Task: estimate the PBEsol result for substitutional Ag on Co sites at the Σ11 (113)[1-10] STGB in fluorite CoSi<sub>2</sub> (segregant areal density 1.07 nm^-2) (remark: not checked against measurements).
Answer: ΔE<sub>seg</sub>, most stable site, referenced to the like site in bulk CoSi<sub>2</sub> (negative for binding) -0.76 eV